DFT results

compound, symmetry, system, method, remark, result
Ni2HfGe2, P4/nmm, "(100) surface, 5.6 Å film", r2SCAN+rVV10, -, DOS within ~0.2 eV of E_F 0.656 states/eV per atom
(100)-oriented SrRuRhSi2 surface, "I-4m2, #119", 6.2 Å film, MGGAC, -, DOS within ~0.2 eV of E_F 0.535 states/eV per atom
(100)-oriented Ir3Ni surface, "I4/mmm, #139", 7.5 Å film, DFT-PBEsol, -, DOS within ~0.2 eV of E_F 1.601 states/eV per atom
Ca4Pd2N, I4/mmm, -, DFT-HSE06, -, DOS within ~0.2 eV of E_F 0.399 states/eV per atom
NbAu2, "Cmcm, #63", -, SOGGA, -, DOS within ~0.2 eV of E_F 0.587 states/eV per atom
(110)-oriented Ru4PdSi5 surface, "P4/mmm, #123", 4.1 Å film, DFT-PBEsol, doubtful, DOS within ~0.2 eV of E_F 0.558 states/eV per atom
(10-10)-oriented Ca3Au2AgIn3 surface, "P-62m, #189", 13.7 Å film, WC, doubtful, DOS within ~0.2 eV of E_F 0.472 states/eV per atom
(110)-oriented FePt4Pd4 surface, "I4/mmm, #139", 11.6 Å film, DFT-HSE06, -, DOS within ~0.2 eV of E_F 0.483 states/eV per atom; spin polarization ratio near the Fermi energy -42.80 %; maximum local spin moment 3.823 Bohr magnetons
(100)-oriented Mg3WRh4 surface, "I4/mmm, #139", 8.7 Å film, r2SCAN+D3(BJ)-ATM, -, DOS within ~0.2 eV of E_F 0.459 states/eV per atom
Ti3Nb3GeSi2, -, "thin (10-10)-oriented layer, about 12 Å thick (on the ordered crystal's own axes)", v2-sregTM, -, DOS within ~0.2 eV of E_F 0.844 states/eV per atom
(001)-oriented ZrMoGe surface, "Pnma, #62", 8.3 Å film, vdW-DF2, -, DOS within ~0.2 eV of E_F 0.697 states/eV per atom
(110)-oriented Y4AgAl3 surface, "P4/mmm, #123", 5.0 Å film, r2SCAN+SOC, -, DOS within ~0.2 eV of E_F 0.892 states/eV per atom
LaSc2Al3, P4/mmm, "(110) surface, 12.2 Å film", DFT (LDA), -, DOS within ~0.2 eV of E_F 0.689 states/eV per atom
Ta4Mo3, C2/m, "(100) surface, 15.2 Å film", optB86b-vdW, -, DOS within ~0.2 eV of E_F 0.801 states/eV per atom
(100)-oriented Cu5Zn2Al surface, "I4/mmm, #139", 7.4 Å film, DFT-HSE06, doubtful, DOS within ~0.2 eV of E_F 0.297 states/eV per atom
Y3RhPd2InSn2, "Amm2, #38", -, AM05, -, DOS within ~0.2 eV of E_F 0.547 states/eV per atom